DFT results

formula & space group & theory & remark & result \\
\hline
monoclinic Ag$_{2}$CdSiSe$_{2}$S$_{2}$ & C2 & hybrid DFT (HSE06) & - & calculated least direct gap 1.85 eV; calculated band gap with spin-orbit coupling 1.70 eV \\
monoclinic CsHgIBr$_{2}$ & P2$_{1}$/m & hybrid DFT (HSE06) & - & calculated least direct gap 3.17 eV; calculated band gap with spin-orbit coupling 3.01 eV; calculated least direct gap with spin-orbit coupling 3.01 eV \\
triclinic KSn$_{2}$MoF$_{8}$ & P$\bar{1}$ & hybrid DFT (HSE06) & - & calculated least direct gap 3.66 eV \\
Na2PuO3 & C2/c & hybrid DFT (HSE06) & - & calculated least direct gap 3.03 eV \\
cubic HoAuSn & F$\bar{4}$3m & hybrid DFT (HSE06) & 4f levels left out & calculated least direct gap 1.50 eV \\
monoclinic OsBr$_{2}$Cl$_{6}$ & P2$_{1}$/c & hybrid DFT (HSE06) & - & calculated least direct gap 1.55 eV \\
orthorhombic Ni$_{2}$CoV$_{2}$O$_{8}$ & Cmce & hybrid DFT (HSE06) & - & calculated least direct gap 3.35 eV \\
monoclinic Sr$_{2}$SnS$_{3}$ & C2/c & hybrid DFT (HSE06) & - & calculated least direct gap 2.61 eV; calculated band gap with spin-orbit coupling 2.54 eV; calculated least direct gap with spin-orbit coupling 2.58 eV \\
rhombohedral CaNb(BO$_{3}$)$_{2}$ & R$\bar{3}$ & hybrid DFT (HSE06) & - & calculated least direct gap 2.17 eV \\
monoclinic CrPa(AsO$_{4}$)$_{2}$ & Cm & hybrid DFT (HSE06) & - & calculated least direct gap 2.15 eV \\
triclinic Rb$_{3}$H$_{2}$I$_{3}$ & P$\bar{1}$ & hybrid DFT (HSE06) & - & calculated least direct gap 4.89 eV; calculated band gap with spin-orbit coupling 4.62 eV; calculated least direct gap with spin-orbit coupling 4.67 eV \\
hexagonal K$_{2}$S$_{2}$ (potassium disulfide) & P6$_{3}$/mmc & hybrid DFT (HSE06) & - & calculated least direct gap 2.74 eV; calculated band gap with spin-orbit coupling 2.71 eV \\
triclinic Mn$_{3}$GeS$_{7}$ & P1 & hybrid DFT (HSE06) & - & calculated least direct gap 1.22 eV \\
trigonal AcRh$_{2}$O$_{6}$ & P$\bar{3}$1m & hybrid DFT (HSE06) & - & calculated least direct gap 0.52 eV \\
monoclinic K$_{2}$(H$_{3}$PO$_{4}$)(SeO$_{4}$) & Pc & hybrid DFT (HSE06) & - & calculated least direct gap 6.51 eV; calculated band gap with spin-orbit coupling 6.41 eV \\
triclinic TlCu$_{2}$OsCl$_{8}$ & P$\bar{1}$ & hybrid DFT (HSE06) & - & calculated least direct gap 0.67 eV \\